Simulation summary

crystal & symmetry & method & remark & average electron effective mass [mₑ] \\
\hline
C$_{5}$H$_{5}$I$_{3}$GaN & P2$_{1}$/c & r2SCAN+D3(BJ) & doubtful & 4.62 \\
C$_{3}$H$_{9}$ClSi & P2$_{1}$/m & r2SCAN+D3(BJ)-ATM & - & 0.54 \\